HSE06 on r2SCAN geometries gives an O atom (bonded to 2 In, 1 Ga and 1 Zn; 3.07 Å from the defect) at interstitial H (charge -1; as H on metal; nearest metals Ga at 1.6 Å, Zn at 1.8 Å, Zn at 2.9 Å, Ga at 3.1 Å and Zn at 3.5 Å) in a-InGaZnO$_{4}$ (remark: such values missed their lab check; a learned potential made the glass; usually not the lowest form at this charge; includes a lasting rearrangement of the glass) a NQCC C_Q for ¹⁷O of -3.26 MHz.
r²SCAN gives an O atom (bonded to 3 In and 1 Ga; 2.78 Å from the defect) at interstitial H (charge -1; as a hydroxyl; nearest metals Zn at 2.4 Å, Ga at 2.5 Å, Zn at 3.0 Å, In at 3.2 Å and Ga at 3.3 Å) in amorphous In-Ga-Zn oxide (In:Ga:Zn = 4:2:3) (remark: such values missed their lab check; a learned potential made the glass; it may ionize in a larger cell; metals trap two of the electrons, and in HSE06 such forms are almost never as stable as charge +1; includes a lasting rearrangement of the glass) a NQCC C_Q for ¹⁷O of -2.81 MHz and an asymmetry parameter of the nuclear quadrupole interaction of 0.80.
HSE06 on r2SCAN geometries predicts that an O atom (bonded to 3 In and 1 Zn at 2.02 to 2.28 Å) in amorphous In-Ga-Zn oxide (In:Ga:Zn = 3:1:2) (defect-free, quenched sample 6) (remark: such values missed their lab check; a learned potential made the glass) has a NQCC C_Q for ¹⁷O of -2.04 MHz.
LAK on r2SCAN geometries predicts that an O atom (bonded to 3 In and 1 Ga at 2.07 to 2.26 Å) in amorphous In-Ga mixed oxide with a molar In-to-Ga ratio of 3:1 (defect-free, quenched sample 2) (remark: such values missed their lab check; a learned potential made the glass) has a NQCC C_Q for ¹⁷O of -2.22 MHz.
HSE06 on r2SCAN geometries predicts that an O atom (bonded to 3 Ga at 1.87 to 1.91 Å) in a-Ga$_{2}$O$_{3}$ (defect-free, quenched sample 3) (remark: such values missed their lab check; a learned potential made the glass) has a NQCC C_Q for ¹⁷O of 6.05 MHz.
r²SCAN predicts that an O atom (bonded to 2 In and 1 Ga; 3.20 Å from the defect) at an O vacancy (charge 0; the missing O was bonded to 2 In and 1 Zn; nearest metals In at 2.0 Å, Zn at 2.1 Å, In at 2.6 Å, In at 2.7 Å and Ga at 3.4 Å) in a-In–Ga–Zn–O with cation ratio In:Ga:Zn = 3:1:1 (remark: such values missed their lab check; a learned potential made the glass; it may ionize in a larger cell) has a NQCC C_Q for ¹⁷O of 4.88 MHz and an asymmetry parameter of the nuclear quadrupole interaction of 0.32.
HSE06 on r2SCAN geometries predicts that an O atom (bonded to 1 In and 2 Ga; 2.52 Å from the defect) at an O vacancy (charge +2; the missing O was bonded to 2 In and 2 Ga; nearest metals In at 2.2 Å, Ga at 2.2 Å, Ga at 2.3 Å, In at 2.4 Å and In at 3.0 Å) in a-In–Ga–Zn–O with cation ratio In:Ga:Zn = 3:2:1 (remark: such values missed their lab check; a learned potential made the glass; includes a lasting rearrangement of the glass) has a NQCC C_Q for ¹⁷O of 3.75 MHz.
LAK on r2SCAN geometries predicts that an O atom (bonded to 2 In and 1 Ga; to 3 In and 1 Ga without the defect; 2.81 Å from the defect) at interstitial H (charge -1; as a hydroxyl; nearest metals In at 2.6 Å, In at 2.6 Å, Ga at 2.6 Å, In at 3.0 Å and In at 3.1 Å) in a-In–Ga–Zn–O with cation ratio In:Ga:Zn = 2:1:1 (remark: such values missed their lab check; a learned potential made the glass; it may ionize in a larger cell; metals trap two of the electrons, and in HSE06 such forms are almost never as stable as charge +1; includes a lasting rearrangement of the glass) has a NQCC C_Q for ¹⁷O of -3.43 MHz.
HSE06 on r2SCAN geometries predicts that an O atom (bonded to 3 Ga; 2.61 Å from the defect) at an O vacancy holding two H (charge +2; as one H on metal and a hydroxyl; the missing O was bonded to 1 In and 2 Ga; nearest metals In at 2.0 Å, Ga at 2.2 Å, Ga at 2.2 Å, Ga at 3.2 Å and In at 3.3 Å) in amorphous In-Ga mixed oxide with a molar In-to-Ga ratio of 1:1 (remark: such values missed their lab check; a learned potential made the glass; the structure isn't a minimum in HSE06) has a NQCC C_Q for ¹⁷O of 5.91 MHz.